When a surface Co atom (bonded to 9 Co, and to C and O of the adsorbate; level with the adsorbate-free surface's top heavy atom; one of 2 alike) beside intact adsorbed CoCp(CO)2 on adsorbate-free Co(0001) (areal coverage of 1.19 per square nanometer) is calculated with PBEsol ΔSCF on r2SCAN+rVV10 geometries (remark: its lab check passed, but had no case like this; its calibration, in a metal, may not carry over; about the mean of a spin-split line), the core-level Co 2p3/2 binding energy (from the Fermi level, calibrated to one measured line) is 778.26 eV.